| Crystal | Space group | Theory | Energy separation between the two highest valence bands [eV] |
|---|---|---|---|
| Ga$_2$SnTe$_4$ | Cccm, #66 | r2SCAN+rVV10 | 0.00 |
| RbTmSiSe4 | P21/m | r2SCAN+rVV10 | 0.32 |